Simulation summary

According to vdW-DF-cx, the (11-20) face of TiHfCN (R3m) (4.7 Å thin film) has a work function of 3.25 eV.
At the PBE+D3(BJ) level, HfTeS2 (P21/m) shows a density of states within about 0.4 eV of the Fermi energy of 0.105 states/eV per atom.
At the PET-OMat-S (machine-learned potential) level, the (1 0 1) face of TiBrCl (P4/nmm) (10.8 Å thin film) shows a specific surface energy of 0.04 J/m2.
According to DFT (LDA), the (1 0 1) face of L10 NiFe (P4/mmm) (8.2 Å thin film) has a magnetic moment of 1.69 μB per atom.